{"formula": "hydrogenated a-SiCN containing 39 atom % H (Si36N22C28H54 supercell)", "case": "reaction Si-C + HF → Si-F + H-C of one molecule with one Si-C bond, for one 1.92 Å Si–C bond selected for low transition-state energy, attacked Si coordinated by 2 N and 2 C, leaving C by 1 H and 3 Si, at 93°, 102° and 146° to the breaking bond", "xc": "r²SCAN on r²SCAN+rVV10 geometries", "remark": "not checked against measurements; the glass is a bond-switching model", "encounter complex energy relative to the infinitely separated molecule and glass [eV]": -0.26}
{"formula": "low-density a-SiO2", "case": "reaction Si-O + HF → Si-F + H-O of one molecule with one Si-O bond, for one 1.62 Å Si–O bond chosen for its low-energy transition state, attacked Si coordinated by 4 O, leaving O by 2 Si, Si–O–Si angle 129°", "xc": "rev-vdW-DF2 on r²SCAN+rVV10 geometries", "remark": "not checked against measurements; the glass is a bond-switching model", "encounter complex energy relative to the infinitely separated molecule and glass [eV]": -0.35}
{"formula": "hydrogenated amorphous silicon carbide (SiC:H) with 42% H (modelled as Si40C44H60)", "case": "reaction Si-H + HF → Si-F + H2 of one molecule with one Si-H bond, at one 1.49 Å bond picked as typical, with the attacked Si bonded to 2 H and 2 C, and the leaving H to 1 Si", "xc": "PBE0-D3(BJ) on r²SCAN+rVV10 geometries", "remark": "not checked against measurements; the glass is a bond-switching model", "encounter complex energy relative to the infinitely separated molecule and glass [eV]": -0.32}
{"formula": "amorphous HfO2", "case": "reaction Hf-O + H2O → Hf-OH + H-O of one molecule with one Hf-O bond, at one 1.92 Å bond picked for a low transition state and for a low product, with the attacked Hf bonded to 7 O, and the leaving O to 2 Hf at an angle of 113° to the bond", "xc": "r²SCAN+rVV10", "remark": "not checked against measurements; a learned potential made the glass; other bonds change too; the search is unsure in glasses with a metal", "encounter complex energy relative to the infinitely separated molecule and glass [eV]": -1.33}
{"formula": "borophosphosilicate glass (BPSG) with 3 B and 2 P atoms per 14 Si atoms (Si28B6P4O75 cell)", "case": "reaction Si-O + HF → Si-F + H-O of one molecule with one Si-O bond, for one 1.63 Å Si–O bond chosen for its low-energy transition state, attacked Si coordinated by 4 O, leaving O by 2 Si, Si–O–Si angle 126°", "xc": "rev-vdW-DF2 on r²SCAN+rVV10 geometries", "remark": "not checked against measurements; the glass is a bond-switching model", "encounter complex energy relative to the infinitely separated molecule and glass [eV]": -0.18}
{"formula": "vitreous Si4O5N2", "case": "reaction Si-N + NH3 → Si-NH2 + H-N of one molecule with one Si-N bond, attack at Si bearing 3 O and 1 N, one 1.76 Å bond chosen as representative, leaving N attached to 3 Si with its other bonds 111° and 119° from it", "xc": "r²SCAN+rVV10", "remark": "not checked against measurements; a learned potential made the glass", "encounter complex energy relative to the infinitely separated molecule and glass [eV]": -0.09}
{"formula": "hydrogenated a-SiCN containing 21 atom % H (Si46N32C26H28 supercell)", "case": "reaction Si-C + H2O → Si-OH + H-C of one molecule with one Si-C bond, for one 1.92 Å Si–C bond selected for low transition-state energy, attacked Si coordinated by 2 N and 2 C, leaving C by 1 H and 3 Si, at 84°, 111° and 113° to the breaking bond", "xc": "r²SCAN on r²SCAN+rVV10 geometries", "remark": "not checked against measurements; the glass is a bond-switching model; this glass's gap and easiest reactions may be those of defects; counted from a lower form of the glass", "encounter complex energy relative to the infinitely separated molecule and glass [eV]": 0.18}
{"formula": "vitreous InGaZnO4", "case": "reaction Zn-O + H2O → Zn-OH + H-O of one molecule with one Zn-O bond, one representative scissile bond (1.89 Å), attacked Zn centre bound to 4 O, leaving-group O bound to 2 Ga and 1 Zn at 114° and 128° to the scissile bond", "xc": "PBE0-D3(BJ) on r²SCAN+rVV10 geometries", "remark": "not checked against measurements; a learned potential made the glass; other bonds change too; the search is unsure in glasses with a metal", "encounter complex energy relative to the infinitely separated molecule and glass [eV]": -0.13}
{"formula": "vitreous Zn2SiO4", "case": "reaction Zn-O + H2O → Zn-OH + H-O of one molecule with one Zn-O bond, one representative scissile bond (1.9 Å), attacked Zn centre bound to 4 O, leaving-group O bound to 1 Si and 2 Zn at 113° and 119° to the scissile bond", "xc": "r²SCAN+rVV10", "remark": "not checked against measurements; a learned potential made the glass; other bonds change too; the search is unsure in glasses with a metal; includes a lasting rearrangement of the glass", "encounter complex energy relative to the infinitely separated molecule and glass [eV]": -0.14}
{"formula": "Si32P4O74 model of phosphosilicate glass with one phosphorus atom per eight silicon atoms", "case": "reaction Si-O + H2O → Si-OH + H-O of one molecule with one Si-O bond, one representative site, d(Si–O) = 1.62 Å, ∠Si–O–Si = 137°, attacked Si bound to 4 O, leaving O to 2 Si", "xc": "rev-vdW-DF2 on r²SCAN+rVV10 geometries", "remark": "not checked against measurements; the glass is a bond-switching model; includes a lasting rearrangement of the glass", "encounter complex energy relative to the infinitely separated molecule and glass [eV]": -0.36}
{"formula": "amorphous SiBCN with 8% H (modelled as Si28B24N54C8H10)", "case": "reaction Si-C + H2 → Si-H + H-C of one molecule with one Si-C bond, at one 1.9 Å bond picked as typical, with the attacked Si bonded to 3 N and 1 C, and the leaving C to 2 B and 2 Si at angles of 99°, 107° and 119° to the bond", "xc": "r²SCAN+rVV10", "remark": "not checked against measurements; the glass is a bond-switching model; this glass's gap and easiest reactions may be those of defects", "encounter complex energy relative to the infinitely separated molecule and glass [eV]": -0.19}
{"formula": "amorphous SiOCN with 11% H (modelled as Si40O40N18C10H14)", "case": "reaction Si-N + HCl → Si-Cl + H-N of one molecule with one Si-N bond, at one 1.69 Å bond picked for a low transition state, with the attacked Si bonded to 2 O and 2 N, and the leaving N to 1 H and 2 Si at angles of 117° and 135° to the bond", "xc": "r²SCAN on r²SCAN+rVV10 geometries", "remark": "not checked against measurements; the glass is a bond-switching model", "encounter complex energy relative to the infinitely separated molecule and glass [eV]": -0.29}
{"formula": "vitreous Hf2Si2O5N2", "case": "reaction Hf-N + H2O → Hf-OH + H-N of one molecule with one Hf-N bond, at one 2.08 Å bond picked for a low transition state and for a low product, with the attacked Hf bonded to 3 N and 2 O, and the leaving N to 1 Si and 2 Hf at angles of 97° and 117° to the bond", "xc": "r²SCAN+rVV10", "remark": "not checked against measurements; a learned potential made the glass; other bonds change too; the search is unsure in glasses with a metal", "encounter complex energy relative to the infinitely separated molecule and glass [eV]": -0.87}
{"formula": "H-free amorphous silicon oxycarbide with 9 at.% C (Si42C10O64 model)", "case": "reaction Si-O + HCl → Si-Cl + H-O of one molecule with one Si-O bond, one representative site, d(Si–O) = 1.63 Å, ∠Si–O–Si = 134°, attacked Si bound to 4 O, leaving O to 2 Si", "xc": "r²SCAN on r²SCAN+rVV10 geometries", "remark": "not checked against measurements; the glass is a bond-switching model", "encounter complex energy relative to the infinitely separated molecule and glass [eV]": 1.26}
{"formula": "fluorinated silica glass (SiOF) at 7 at.% F (simulated as Si36F8O68)", "case": "reaction Si-F + HF → Si-F + HF of one molecule with one Si-F bond, one site selected for low final-state energy, d(Si–F) = 1.59 Å, attacked Si with 1 F and 3 O neighbors, leaving F with 1 Si", "xc": "r²SCAN on r²SCAN+rVV10 geometries", "remark": "not checked against measurements; the glass is a bond-switching model", "encounter complex energy relative to the infinitely separated molecule and glass [eV]": -0.33}
{"formula": "Si27C18O45H54 model of organosilicate glass (SiCOH) with a methyl-to-silicon ratio of 2:3", "case": "reaction Si-CH3 + HBr → Si-Br + CH4 of one molecule with one Si-CH3 bond, attack at the Si of one SiO3C1 unit, 1.85 Å bond taken as typical, leaving C attached to 3 H and 1 Si at 108°, 112° and 113° to this bond", "xc": "PBE0-D3(BJ) on r²SCAN+rVV10 geometries", "remark": "not checked against measurements; the glass is a bond-switching model", "encounter complex energy relative to the infinitely separated molecule and glass [eV]": -0.35}
{"formula": "amorphous SiO2 with one OH group per six Si atoms (Si36O75H6 model)", "case": "reaction Si-OH + H2 → Si-H + H2O of one molecule with one Si-OH bond, scissile bond 1.62 Å, one site picked for a low-lying TS, Si reaction center bound to 4 O, departing O bound to 1 H and 1 Si at 118° from the scissile bond", "xc": "rev-vdW-DF2 on r²SCAN+rVV10 geometries", "remark": "not checked against measurements; the glass is a bond-switching model", "encounter complex energy relative to the infinitely separated molecule and glass [eV]": 0.06}
{"formula": "vitreous ZrSiO4", "case": "reaction Si-O + H2O → Si-OH + H-O of one molecule with one Si-O bond, for cleavage of one typical Si–O bond of length 1.64 Å, Si center bound to 4 O, departing O bound to 1 Si and 2 Zr, angles at O of 113° and 132° to the bond", "xc": "rev-vdW-DF2 on r²SCAN+rVV10 geometries", "remark": "not checked against measurements; a learned potential made the glass; other bonds change too; the search is unsure in glasses with a metal", "encounter complex energy relative to the infinitely separated molecule and glass [eV]": -0.76}
{"formula": "vitreous AlN", "case": "reaction Al-N + NH3 → Al-NH2 + H-N of one molecule with one Al-N bond, for one 2.06 Å bond chosen for a low-energy transition state, attacked Al bonded to 5 N, leaving N bonded to 4 Al at 99°, 116° and 137° to that bond", "xc": "r²SCAN+rVV10", "remark": "not checked against measurements; a learned potential made the glass; other bonds change too; the search is unsure in glasses with a metal", "encounter complex energy relative to the infinitely separated molecule and glass [eV]": 0.58}
{"formula": "organosilicate glass (SiCOH) with one methyl group to three Si (modelled as Si30C10O55H30)", "case": "reaction Si-CH3 + H2O → Si-OH + CH4 of one molecule with one Si-CH3 bond, at one 1.83 Å bond picked for a low transition state, with the attacked Si bonded to 3 O and 1 C, and the leaving C to 3 H and 1 Si at angles of 110°, 111° and 112° to the bond", "xc": "r²SCAN+rVV10", "remark": "not checked against measurements; the glass is a bond-switching model", "encounter complex energy relative to the infinitely separated molecule and glass [eV]": -0.02}
{"formula": "amorphous Si2N2O", "case": "reaction Si-O + NH3 → Si-NH2 + H-O of one molecule with one Si-O bond, at one 1.61 Å bond picked as typical, with the attacked Si bonded to 3 O and 1 N, and the leaving O to 2 Si at an angle of 122° to the bond", "xc": "PBE0-D3(BJ) on r²SCAN+rVV10 geometries", "remark": "not checked against measurements; a learned potential made the glass; other bonds change too", "encounter complex energy relative to the infinitely separated molecule and glass [eV]": 0.09}
{"formula": "vitreous HfSiO4", "case": "reaction Si-O + H2 → Si-H + H-O of one molecule with one Si-O bond, site selected for a low-lying product state, Si–O distance 1.6 Å, first shell of 4 O for the attacked Si and 2 Si for the leaving O, Si–O–Si = 130°", "xc": "PBE0-D3(BJ) on r²SCAN+rVV10 geometries", "remark": "not checked against measurements; a learned potential made the glass; the search is unsure in glasses with a metal", "encounter complex energy relative to the infinitely separated molecule and glass [eV]": -0.08}
{"formula": "vitreous Al2O3", "case": "reaction Al-O + H2O → Al-OH + H-O of one molecule with one Al-O bond, single typical site: bond length 1.78 Å, Al under attack with 5 O neighbors, departing O with 3 Al neighbors and angles to the bond of 129° and 136°", "xc": "r²SCAN on r²SCAN+rVV10 geometries", "remark": "not checked against measurements; a learned potential made the glass; other bonds change too; the search is unsure in glasses with a metal", "encounter complex energy relative to the infinitely separated molecule and glass [eV]": 0.35}
{"formula": "carbon-doped oxide (SiCOH) with one CH3 per Si (amorphous Si22C22O33H66 model)", "case": "reaction Si-O + HBr → Si-Br + H-O of one molecule with one Si-O bond, at a typical Si–O–Si linkage of 148°, breaking bond 1.63 Å, target Si bonded to 3 O and 1 C, leaving O to 2 Si", "xc": "rev-vdW-DF2 on r²SCAN+rVV10 geometries", "remark": "not checked against measurements; the glass is a bond-switching model", "encounter complex energy relative to the infinitely separated molecule and glass [eV]": -0.16}
{"formula": "amorphous As2Se3", "case": "reaction As-Se + H2O → As-OH + H-Se of one molecule with one As-Se bond, at one 2.5 Å bond picked as typical, with the attacked As bonded to 3 Se, and the leaving Se to 2 As at an angle of 88° to the bond", "xc": "r²SCAN+rVV10", "remark": "not checked against measurements; a learned potential made the glass", "encounter complex energy relative to the infinitely separated molecule and glass [eV]": 0.05}